First-principles data

| crystal | space group | case | functional | remark | result |
|---|---|---|---|---|---|
| IGZO | #10 | Sn–vacancy defect pair (Sn(Ga)–V(Zn)), ordered-cation model, N↑ − N↓ equivalent to 1 μB at q = 0 and 0 μB at q = -1 | r2SCAN | one charge is never the lowest (negative U); such energies were too low in their lab check | vertical emission energy if radiative (electron capture at charge 0) 1.15 eV; vertical photoionization energy (hole release from charge 0) 0.64 eV |
| α-cristobalite SiO2(101) with 4.9 single silanols per nm² | - | band of the Si-O stretch of OH bonded to Si (mixed with the bend of OH bonded to Si; motion of the slab's own bonds; 6 modes per cell) at the reacting site after the step O-SiMe3* + [AlMe2(OiPr)]2 → O-Al2Me3(OiPr)2* + SiMe4 (earlier: SiMe3(NMe2) binds at O-H and loses NMe2 as HNMe2), 1.6 nm² cell | PBEsol | not checked against measurements; the product may have lower forms; rough, from few k-points | infrared intensity (per cell, summed over both in-plane directions) 430 km/mol |
| Zn2SnO4 (P4122) with Ga on 12.5% of the Zn sites (3.1×10²¹ cm⁻³) | - | periodic array of neutral dopants, site beside 6 O, at the undoped r2SCAN lattice, site symmetry 2, no spin-orbit coupling | HSE06 on r2SCAN geometries | not checked against measurements; another form is close in energy, and other methods may prefer it | Fermi level above the conduction band edge 2.045 eV |
| amorphous oxide of In and Ga in the atomic ratio 1:2 | - | O atom (of a hydroxyl; neighbours Ga at 1.87 Å (which has 4 O), Ga at 2.20 Å (5 O), Ga at 2.31 Å (5 O); H at 1.008 Å; 1.01 Å from the defect) at interstitial H (charge +1; as a hydroxyl; nearest metals Ga at 2.2 Å, Ga at 2.4 Å, Ga at 2.7 Å, Ga at 2.7 Å and Ga at 2.8 Å) | r2SCAN ΔSCF | a learned potential made the glass; includes a lasting rearrangement of the glass; without the cell's charged background, about 0.2 eV higher per unit of positive charge | core-level O 1s binding-energy shift (relative to its element's mean in the defect-free film) 1.05 eV |
| α-alumina | - | Pb atom occupying an Al lattice site, charge 0, spin 1/2, about C3 symmetry, nucleus: O with 4 Al at 1.81 to 2.01 Å, 4.21 Å from the atom with the most spin, mean of 3 alike | HSE06 | - | isotropic ¹⁷O hyperfine coupling a -6.07 MHz; axial ¹⁷O hyperfine coupling b (A∥ = a + 2b) -1.43 MHz; net spin on the atom (in its Voronoi cell) 0.008 electrons; net s spin on the atom (in its PAW sphere) 0.001 electrons; net p spin on the atom (in its PAW sphere) 0.006 electrons |
| SiH2I2 adsorbed on Si-terminated PtSi(011) (axes b < a < c) precovered with 17.7 Pt per nm² | - | periodic surface cell of 1.58 square nanometres | optB88-vdW//rev-vdW-DF2 | the same calculation in rev-vdW-DF2 missed its lab check on clean surfaces; an adsorbed state may be short-lived; it may split as it lands | adsorption energy (negative if bound) -1.43 eV; change in adsorption energy from the clean surface (positive if weaker) -0.76 eV |
| rutile TiO2 supercell (16 formula units) with 1 Zn and 2 Ta substituting for Ti atoms | - | lowest-energy configuration found, relaxed at zero stress, space group Cm, ideal rutile axes a ≤ b, single domain, clamped, 0 K | LDA | the same calculation in r2SCAN+rVV10 missed its lab check; the rutile cell can't hold a distortion that may lower it; functionals disagree on how polar it is; the cell is polar, so this may be a frozen ferroelectric's response; undoped rutile TiO2 comes out much too soft | permittivity between fields of ±1 MV/cm (along c) 223; polarization induced by 1 MV/cm (along c, in the stiffer sense) 17.69 μC/cm²; energy density stored at 1 MV/cm (along c, in the stiffer sense) 7.18 J/cm³; polarization induced by 1 MV/cm (along c, in the softer sense) 21.67 μC/cm²; energy density stored at 1 MV/cm (along c, in the softer sense) 8.53 J/cm³ |
| CH2OH(ads) on Cl-precovered Mo(321) with an Cl areal density of 7.2 × 10^14 cm⁻² | - | periodic surface cell of 1.11 square nanometres | rev-vdW-DF2 | this method missed its lab check on clean surfaces | formation energy (against CH4(g), H2O(g) and H2(g)) 0.87 eV; change in adsorption energy from the clean surface (positive if weaker) 0.57 eV |
| pristine (10-10) surface of wurtzite ZnO | - | ordered monolayer of the phosphonic acid C11H25O4P (R-PO(OH)2 → RPO3H* + H*, R = 11-hydroxyundecyl, H* on a surface anion), 2.98 molecules/nm², 1 per cell | BEEF-vdW on rev-vdW-DF2 geometries | this kind of calculation missed its lab check; such changes were mostly too negative | change in work function on coating (the step in the vacuum level, with no band bending) -1.14 eV |
| ferroelectric orthorhombic hafnium oxide | - | Al–H defect pair (Al(Hf)–H(i)), charge +1, spin 1/2, about C1 symmetry, nucleus: O with 2 Hf at 2.04 to 2.13 Å and 1 O at 2.29 Å, with the most spin | HSE06 | a lower, rearranged state exists; the electron may be partly the host's own | net p spin on the atom (in its PAW sphere) 0.530 electrons |
| near-interfacial V_O defect with one H atom added, a-ZrO2 on a-SiO2 | - | d_int = 0.3 Å (in a-ZrO2, from interface #1) | HSE06 | one site in one model; the passivant doesn't stay bonded at the defect; includes a wider rearrangement of the stack; this method missed its lab check | transition level above valence band of amorphous ZrO2 (+3/+1) 2.71 eV |
| Ta3B4 | Immm | - | HSE06 | not checked against measurements | Fermi surface area summed over both spins 28.4 Å⁻²; mean Fermi velocity 9.02 ×10⁵ m/s; density of states at the Fermi level 0.214 states/(eV atom) |
| Ge4SeS3 | #2 | Si atom occupying a Ge lattice site, alloy with ordered site occupancy, 2i crystallographic site with 3 adjacent sulfur atoms, 2.44 Å away on average | r2SCAN+rVV10 with HSE06 band edges | a charge may not be stable | transition level above valence band (+2/0) 0.01 eV; transition level below conduction band (+2/0) 1.61 eV |
| coherently strained Al0.25Ga0.75N on GaN(0001) | - | N atom (bonded to 4 Ga at 1.95 to 2.00 Å; 3.1 Å from the defect's centre; 6.2 Å into the GaN from the interface at the N face (000-1) of GaN) at an N vacancy (charge 0; spin moment 1 μB; 6.2 Å into the GaN from the interface at the N face (000-1) of GaN) in a stack | HSE06 ΔSCF | atoms' shifts narrowly missed their lab check; one small model of the interface; the alloy is an ordered stand-in; the mean of any spin-split line | core-level N 1s binding-energy shift (relative to the same atom without the defect) 0.00 eV |
| the reaction NH3* + Cl* → NH2* + HCl* on Ir(111) precovered with 7.8 Cl per nm² | - | 1.03 nm² cell | RPBE//rev-vdW-DF2 | not checked against measurements; the layer rearranges into a higher form than its reference, and a lower one may exist; the search may have missed a lower arrangement of the layer | reaction energy (each species adsorbed separately) 0.98 eV |
| amorphous oxide of In and Ga in the atomic ratio 1:5 | - | O atom (bonded to 1 In and 2 Ga; 3.06 Å from the defect) at an O vacancy (charge +2; the missing O was bonded to 1 In and 2 Ga; nearest metals Ga at 2.2 Å, In at 2.3 Å, Ga at 2.7 Å, Ga at 2.9 Å and Ga at 3.3 Å) | LAK on r2SCAN geometries | such values missed their lab check; a learned potential made the glass | quadrupole coupling C_Q of ¹⁷O 6.31 MHz |